DFT results

- GaAlNAs (space group R3m), (11-20) surface, 5.3 Å film: DFT (PBE) calculated bandgap energy 0.52 eV
- WMoN$_2$ (space group P-3m1), (10-10) face, 7.3 Å thin film: DFT (PBEsol) surface energy 2.30 J/m^2
- β-germanium nitride, neutral Ge monovacancy, cell size N$_{atoms}$ = 28: HSE06 hybrid DFT (remark: doubtful: the step to a band edge, which was taken from another method's bands, may not hold here) calculated largest spacing between adjacent energy levels near the Fermi level 1.145 eV, calculated energy gap between occupied and unoccupied states 0.000 eV
- B2 NiMn (space group Pm-3m), (110) surface, 4.1 Å film: DFT (PBEsol) net magnetization 2.24 μB/atom